Computed values

Formula & System & Method & Remark & Result \\
\hline
reaction Ru(C2H5)Cp(CO)2* → RuCp(CO)2* + C2H5* on Ru(0001) precovered with 10.1 O per nm² & slab area 1.59 × 10⁻¹⁴ cm² per cell & harmonic transition-state theory on rev-vdW-DF2 & this method missed its lab check on clean surfaces' barriers; may be too fast, as any rise to the separated fragments isn't counted & log10 of the forward rate constant in s⁻¹ (200 °C) 4.5; log10 of the forward rate constant in s⁻¹ (300 °C) 6.2; log10 of the forward rate constant in s⁻¹ (400 °C) 7.4 \\
reaction Ir(cod)(Cp)* → Ir(Cp)* + cod* on Ir(111) precovered with 5.6 CO per nm² & 1.61 nm² cell, cod: 1,5-cyclooctadiene & harmonic transition-state theory on rev-vdW-DF2 & this method missed its lab check on clean surfaces' barriers; the barrier may be too high, as the path starts above the reactants' lowest state; DFT didn't follow the whole path; may be too fast, as any rise to the separated fragments isn't counted & log10 of the forward rate constant in s⁻¹ (200 °C) -6.4; log10 of the forward rate constant in s⁻¹ (300 °C) -3.0; log10 of the forward rate constant in s⁻¹ (400 °C) -0.6; log10 of the reaction probability per collision from the gas (300 °C, if the layer doesn't block it) -11.6 \\